NiNa4O4 (P-1) by r²SCAN+U -> calculated band gap 0.5 eV